First-principles data

crystal  space group  functional  calculated band gap [eV]
CdZnGeO4  Imma  HSE06@PBE  2.24